formula	case	theory	remark	E_elec(products) − E_elec(reactants) [eV]	thermodynamic driving force as ΔG of reaction at 200 °C, each gas at 1 bar [eV]	thermodynamic driving force as ΔG of reaction at 300 °C, each gas at 1 bar [eV]	thermodynamic driving force as ΔG of reaction at 400 °C, each gas at 1 bar [eV]
the reaction Ru(CH2CHCH2)2(cod)(g) + 39/2 O2(g) → Ru(s) + 14 CO2(g) + 11 H2O(g)	cod: 1,5-cyclooctadiene	optB88-vdW//rev-vdW-DF2	this method missed its lab check, putting depositions too far uphill	-81.30	-83.97	-84.61	-85.27
reaction MoF6(g) + SiH2I2(g) → Mo(s) + SiF4(g) + 2 HF(g) + 2 I(g)	-	optB88-vdW//rev-vdW-DF2	this method missed its lab check, putting depositions too far uphill	0.04	-1.48	-1.82	-2.16